Simulation summary

When the reaction AsH2C(CH3)3(g) → AsHC(CH3)3* + H* (dissociative adsorption; AsHC(CH3)3 goes to the Ga atom and H to the As atom) at two bonded surface atoms (bare Ga and bare As) on clean GaAs(111)A-2×2 (1.66 nm² cell) is calculated with r2SCAN+rVV10 (remark: not checked against measurements), the reactant adsorption energy (negative if bound) is -0.76 eV and the energy of the product relative to the separated reactants is -0.62 eV. When the reaction O-Si(NCO)3* + H2O → O-Si(NCO)2(OH)* + HNCO (co-reactant's ligand exchange; following O-H* + Si(NCO)4 → O-Si(NCO)3* + HNCO; the grafted Si is bonded to one O of the surface) on α-cristobalite SiO2(101) with 4.9 single silanols per nm² (1.63 nm² cell) is calculated with rev-vdW-DF2//r2SCAN+rVV10 (remark: not checked against measurements), the E$_{ads}$ before reaction (negative = bound) is -0.71 eV, the reaction energy from separated reactants to separated products is -0.28 eV, the ΔE from infinitely separated reactants to infinitely separated products for the best of the sites tested is -0.40 eV, the energy change on going from infinitely separated reactants to surface-bound products, before any desorb is -0.73 eV and the desorption energy of the gas-phase product is 0.44 eV. When the reaction O-H* + AlMe3 → O-AlMe2* + CH4 (first ligand exchange) on β-Si3N4(0001) with 6.0 OH and 6.0 NH per nm² (1.50 nm² cell) is calculated with rev-vdW-DF2//r2SCAN+rVV10 (remark: not checked against measurements), the E$_{ads}$ before reaction (negative = bound) is -1.02 eV, the reaction energy from separated reactants to separated products is -1.93 eV, the ΔE from infinitely separated reactants to infinitely separated products for the best of the sites tested is -2.01 eV, the energy change on going from infinitely separated reactants to surface-bound products, before any desorb is -2.16 eV and the desorption energy of the gas-phase product is 0.22 eV. We ran ωB97M-V//r2SCAN+rVV10 on the reaction S-H* + WF6 → S-WF5* + HF (first ligand exchange) on sphalerite-type ZnS(110) carrying one H$_{2}$S per surface Zn atom, one in three dissociated to SH and H (A = 1.22 nm² per surface cell) (remark: not checked against measurements; the reference surface relaxed to a lower form) and found that its reactant adsorption energy (negative if bound) is -0.33 eV, its reaction energy from separated reactants to separated products is 0.07 eV, its reaction energy excluding product desorption (separated reactants to adsorbed products) is -0.26 eV and its desorption energy of the gaseous product is 0.33 eV. We ran r2SCAN+rVV10 on the reaction Si2H6(g) → Si2H5* + H* (dissociative adsorption) at two top atoms that face each other across a trough (bare Si and bare Si) on hydrogen-passivated silicon (110) surface outside the reaction site (A = 1.25 nm² per surface cell) (remark: not checked against measurements) and found that its reactant adsorption energy (negative if bound) is -0.26 eV and its energy of the product relative to the separated reactants is -2.46 eV. We ran HSE06-D3(BJ)//r2SCAN+rVV10 with a ωB97M-V cluster correction on the etch step (*Ge)(*GeH)2GeCl + H2O(g) → (*Ge)(*GeH)GeCl(OH) + *GeH2 (H2O breaking the Ge-Ge chain bond) on hydrogen-terminated germanium (110) with one Ge-H bond per top-layer atom (simulation cell of 1.36 nm²) (remark: not checked against measurements) and found that its E$_{ads}$ of the reactant (negative if bound) is -0.22 eV and its E(product) − E(separated reactants) is 1.18 eV. We ran HSE06-D3(BJ)//r2SCAN+rVV10 on the ligand transfer O* + CF4 → O-CF3* + F*, which hands F to a top Al atom (originally bonded to 3 O) on amorphous Al$_{2}$O$_{3}$ with an unpassivated surface (surface area of 1.11 nm² per cell) (remark: not checked against measurements; one patch of a glass that a learned potential made) and found that its reactant adsorption energy before reaction (negative means binding) is -0.21 eV and its E(product) − E(separated reactants) is -2.33 eV. We ran ωB97M-V//r2SCAN+rVV10 on the reaction O-H* + Si2Cl6 → O-Si(SiCl3)Cl2* + HCl (first ligand exchange; SiCl3 = trichlorosilyl) on AlN(10$\bar{1}$0) with OH on every surface Al and H on every surface N, one per atom (A = 0.93 nm² per surface cell) (remark: not checked against measurements) and found that its reactant adsorption energy (negative if bound) is -0.77 eV, its reaction energy from separated reactants to separated products is -0.94 eV, its E$_{rxn}$ at the most stable site found (separated products vs. separated reactants) is -1.09 eV, its reaction energy excluding product desorption (separated reactants to adsorbed products) is -1.03 eV and its desorption energy of the gaseous product is 0.09 eV. We ran r2SCAN+rVV10 on the etch step Br2(g) → Br (on 1 O) + Br (on 2 In) (Br2 breaking its Br-Br bond) on bare (111)-oriented bixbyite In$_{2}$O$_{3}$ surface (simulation cell of 1.78 nm²) (remark: not checked against measurements) and found that its E$_{ads}$ of the reactant (negative if bound) is -0.88 eV and its E(product) − E(separated reactants) is -1.57 eV. When the etch step *Ga + *AsH2 + HF(g) → *Ga-F + AsH3(g) (HF turning AsH2 into AsH3, with its F going to Ga; once the site has reacted with 2 HF) on adsorbate-free In$_{0.5}$Ga$_{0.5}$As(110) (simulation cell of 1.46 nm²) is calculated with RPBE//r2SCAN+rVV10 (remark: not checked against measurements; the alloy is an ordered stand-in), the E$_{ads}$ of the reactant (negative if bound) is -0.32 eV, the reaction energy from separated reactants to separated products is 0.34 eV and the final-state energy relative to the separated reactants (products still adsorbed) is 0.16 eV. When the reaction O-Sn(NMe2)3* + H2O → O-Sn(NMe2)2(OH)* + HNMe2 (co-reactant's ligand exchange; following O-H* + Sn(NMe2)4 → O-Sn(NMe2)3* + HNMe2; the grafted Sn is bonded to one O and one OH of the surface) on wurtzite ZnO(0001) with a bridging hydroxyl coverage of 5.6 OH/nm² (A = 1.08 nm² per surface cell) is calculated with rev-vdW-DF2//r2SCAN+rVV10 (remark: not checked against measurements; the polar slab has an unscreened field), the reactant adsorption energy (negative if bound) is -1.16 eV, the reaction energy from separated reactants to separated products is -0.10 eV, the E$_{rxn}$ at the most stable site found (separated products vs. separated reactants) is -0.86 eV, the reaction energy excluding product desorption (separated reactants to adsorbed products) is -1.00 eV and the desorption energy of the gaseous product is 0.90 eV. We ran r2SCAN+rVV10 on the reaction ZrCl4 → ZrCl3* + Cl* (dissociative adsorption) on unfunctionalized a-InGaZnO$_{4}$ (in-plane supercell area of 1.16 nm²) (remark: not checked against measurements; one patch of a glass that a learned potential made) and found that its E$_{ads}$ before reaction (negative = bound) is -3.79 eV, its energy of reaction from isolated reactants to product is -3.44 eV and its reaction energy referenced to the separated reactants, for the most favorable site found is -3.78 eV. When the etch step (*N)(*O)2Si(NH2) + HF(g) → (*O)2SiF(NH2) + *NH (HF breaking the Si-N back bond) on a-Si$_{2}$N$_{2}$O with coverages of 1.7 nm⁻² for NH$_{2}$, 3.4 nm⁻² for OH and 3.4 nm⁻² for NH (Si site with initial bond lengths Si-O 1.63, 1.64 Å and Si-N 1.71, 1.72 Å, breaking the 1.72 Å bond, 1.18 nm² cell) is calculated with r2SCAN+rVV10 (remark: not checked against measurements; one patch of a glass that a learned potential made; one site of one small amorphous model; the surface is metastable, as it has a lower form), the E$_{ads}$ of the reactant (negative if bound) is -0.99 eV. When the reaction Zn(C2H5)2(g) + H* → ZnC2H5* + C2H6(g) (exchange with a surface group; the molecule's C atom bonds to the surface group's H atom, and the rest of the molecule stays on the surface) at a surface N atom on H-terminated GaN(000$\bar{1}$) (3/4 ML H, 1.05 nm² supercell) is calculated with r2SCAN+rVV10 (remark: not checked against measurements), the reactant adsorption energy (negative if bound) is -1.24 eV, the reaction energy from separated reactants to separated products is -0.92 eV, the reaction energy excluding product desorption (separated reactants to adsorbed products) is -1.21 eV and the desorption energy of the gaseous product is 0.29 eV. When the reaction OH* + EtOH → OEt* + H2O (surface group's replacement) on hydroxylated monoclinic HfO2(-111), with 2.3 terminal OH and 2.3 bridging OH per nm² (1.31 nm² cell) is calculated with RPBE//r2SCAN+rVV10 (remark: not checked against measurements), the E$_{ads}$ before reaction (negative = bound) is -0.54 eV, the reaction energy from separated reactants to separated products is 0.30 eV, the ΔE from infinitely separated reactants to infinitely separated products for the best of the sites tested is 0.16 eV, the energy change on going from infinitely separated reactants to surface-bound products, before any desorb is -0.07 eV and the desorption energy of the gas-phase product is 0.36 eV. We ran rev-vdW-DF2//r2SCAN+rVV10 on the reaction Zr(NMe2)4 → Zr(NMe2)3* + NMe2* (dissociative adsorption) on bare monoclinic ZrO2(-111) (1.33 nm² cell) (remark: not checked against measurements) and found that its E$_{ads}$ before reaction (negative = bound) is -3.17 eV and its reaction energy referenced to the separated reactants, for the most favorable site found is -3.50 eV. We ran rev-vdW-DF2//r2SCAN+rVV10 on the etch step CHF3(g) → CHF (on 4 Nb) + 2 F (each on 3 Nb) (CHF3 breaking its C-F bond) on clean Nb(110) (surface area of 1.23 nm² per cell) (remark: not checked against measurements) and found that its reactant adsorption energy before reaction (negative means binding) is -0.12 eV and its E(product) − E(separated reactants) is -4.76 eV. We ran RPBE//r2SCAN+rVV10 on the ligand transfer F* + CCl4 → Cl* + CFCl3, which hands Cl to a top Hf atom (originally bonded to 6 F) on (100)-oriented HfF$_{4}$ surface (surface area of 1.52 nm² per cell) (remark: not checked against measurements) and found that its reactant adsorption energy before reaction (negative means binding) is 0.39 eV, its reaction energy from the separated reactants to the separated products is 0.14 eV, its E(adsorbed products) − E(separated reactants) is 1.28 eV and its product desorption energy is -1.14 eV. When the reaction H(g) + CH3* → CH2* + H2(g) (abstraction by a radical) at a surface Si atom on otherwise H-covered 2×1 surface of 3C-SiC(001) (with an H-terminated Si neighbour, 1.52 nm² supercell) is calculated with rev-vdW-DF2//r2SCAN+rVV10 (remark: not checked against measurements; the surface has already gained unpaired spins), the reactant adsorption energy (negative if bound) is -0.74 eV. When the reaction PH3(g) → PH2* + H* (dissociative adsorption; PH2 goes to the Ga atom and H to the P atom) at two bonded surface atoms (bare Ga and bare P) on clean GaAs(110) (1.35 nm² cell) is calculated with RPBE//r2SCAN+rVV10 (remark: not checked against measurements), the reactant adsorption energy (negative if bound) is -0.21 eV and the energy of the product relative to the separated reactants is -0.31 eV. We ran RPBE//r2SCAN+rVV10 on the etch step *Ti + *OH + HCl(g) → *Ti-Cl + H2O(g) (HCl turning OH into H2O; once the site has reacted with 1 HCl) on clean anatase TiO$_{2}$ (001) slab (surface area of 1.28 nm² per cell) (remark: not checked against measurements; the surface is metastable, as it has a lower form) and found that its reactant adsorption energy before reaction (negative means binding) is 0.16 eV. We ran ωB97M-V//r2SCAN+rVV10 on the ligand transfer F* + SiCl3(CH3) → Cl* + SiFCl2(CH3), which hands Cl to a top Sc atom (originally bonded to 5 F) on ScF3(100) at its fivefold site (1.62 nm² cell) (remark: not checked against measurements) and found that its reactant adsorption energy before reaction (negative means binding) is -0.82 eV, its reaction energy from the separated reactants to the separated products is -0.52 eV, its E(adsorbed products) − E(separated reactants) is -1.03 eV and its product desorption energy is 0.51 eV. When the reaction SiH3Cl(g) → SiH2Cl* + H* (dissociative adsorption; SiH2Cl goes to the Sn atom and H to the Ge atom) at neighbouring atoms of two dimers in one row (bare Ge and bare Sn) on bare Ge(001)-2×1 surface (A = 2.56 nm² per surface cell) is calculated with r2SCAN+rVV10 (remark: not checked against measurements), the reactant adsorption energy (negative if bound) is -0.39 eV and the energy of the product relative to the separated reactants is -0.96 eV. We ran rev-vdW-DF2//r2SCAN+rVV10 on the etch step H2O2(g) → H2O (near the surface, with no covalent bond to it) + O (on a further Ge and its neighbour Ge), with the surface's Ge-Ge and Ge-Ge parted (the first reaction of H2O2 near the Ge-Ge back bond of (*Ge)(*Si)(*SiH)GeH) on dimerized Si$_{0.5}$Ge$_{0.5}$(100)-(2×1) with all dimer atoms singly capped by hydrogen (near the site: one Ge that starts bonded to Si at 2.38, Ge at 2.44, Ge at 2.44 and Ge at 2.46 Å, 1.22 nm² cell) (remark: not checked against measurements; one random arrangement of the alloy) and found that its E$_{ads}$ of the reactant (negative if bound) is -0.27 eV and its E(product) − E(separated reactants) is -1.64 eV. We ran r2SCAN+rVV10 on the reaction Ru(dmbd)(CO)3 → Ru(dmbd)(CO)2* + CO* (dissociative adsorption; dmbd = 2,3-dimethylbutadiene) on clean Al(111) (A = 1.10 nm² per surface cell) (remark: not checked against measurements; a bond of the adsorbed molecule has already changed) and found that its reactant adsorption energy (negative if bound) is -0.41 eV. We ran RPBE//r2SCAN+rVV10 on the etch step HBr(g) → Br (on 1 Ga) + H (on 1 OH) (HBr splitting its H-Br bond, starting over Ga and O) on hydroxylated β-Ga2O3(010), with 5.8 terminal OH and 5.8 bridging OH per nm² (1.37 nm² cell) (remark: not checked against measurements) and found that its E$_{ads}$ of the reactant (negative if bound) is 0.23 eV. We ran RPBE//r2SCAN+rVV10 on the reaction NH3(g) + CH3* → NH2* + CH4(g) (exchange with a surface group; the molecule's H atom bonds to the surface group's C atom, and the rest of the molecule stays on the surface) at a surface Ga atom on otherwise uncovered (10$\bar{1}$0) surface of In$_{0.25}$Ga$_{0.75}$N (with an H-terminated N neighbour, 1.39 nm² supercell) (remark: not checked against measurements; one random arrangement of the alloy) and found that its reactant adsorption energy (negative if bound) is -0.94 eV, its reaction energy from separated reactants to separated products is -0.36 eV, its reaction energy excluding product desorption (separated reactants to adsorbed products) is -0.20 eV and its desorption energy of the gaseous product is -0.16 eV. We ran ωB97M-V//r2SCAN+rVV10 on the reaction Mg(C5H5)2(g) → MgC5H5* + C5H5* (dissociative adsorption; MgC5H5 goes to the Ga atom and C5H5 to the P atom) at two top atoms that face each other across a trough (bare Ga and bare P) on bare GaP(110) (A = 1.25 nm² per surface cell) (remark: not checked against measurements) and found that its reactant adsorption energy (negative if bound) is -1.10 eV and its energy of the product relative to the separated reactants is -0.17 eV. We ran RPBE//r2SCAN+rVV10 on the reaction O-H* + TiCl4 → O-TiCl3* + HCl (first ligand exchange) on hydroxylated MgO(111), with 13.1 bridging OH per nm² (0.91 nm² cell) (remark: not checked against measurements) and found that its reactant adsorption energy (negative if bound) is 0.27 eV, its reaction energy from separated reactants to separated products is -0.54 eV, its reaction energy excluding product desorption (separated reactants to adsorbed products) is -0.62 eV and its desorption energy of the gaseous product is 0.08 eV. We ran rev-vdW-DF2//r2SCAN+rVV10 on the reaction CoCp(CO)2 → Co(C5H5)(CO)* + CO* (dissociative adsorption) on clean Ta(110) (A = 1.23 nm² per surface cell) (remark: not checked against measurements) and found that its reactant adsorption energy (negative if bound) is -5.79 eV, its energy of the product relative to the separated reactants is -5.41 eV and its reaction energy for the lowest-energy site found, from separated reactants to product is -5.95 eV. When the ligand transfer F* + Zn(C2H5)2 → C2H5* + ZnF(C2H5), which hands C2H5 to the added Zr atom (originally bonded to 6 F) on β-ZrF4(100) with one added ZrF4 unit (1.54 nm² cell) is calculated with ωB97M-V//r2SCAN+rVV10 (remark: not checked against measurements), the reactant adsorption energy before reaction (negative means binding) is -0.72 eV, the E(adsorbed products) − E(separated reactants) is -0.73 eV and the energy of reaction from isolated reactants to desorbed products, with the surface in its most stable structure found is 0.82 eV. We ran rev-vdW-DF2//r2SCAN+rVV10 on the ligand transfer Cl* + Hhfac → hfac* + HCl, which hands hfac to a top Cu atom (originally bonded to 3 Cl) on (110)-oriented CuCl surface (surface area of 1.60 nm² per cell) (remark: not checked against measurements; the whole slab distorted, so it may not be the real surface) and found that its reactant adsorption energy before reaction (negative means binding) is -0.52 eV and its energy of reaction from isolated reactants to desorbed products, with the surface in its most stable structure found is 0.60 eV.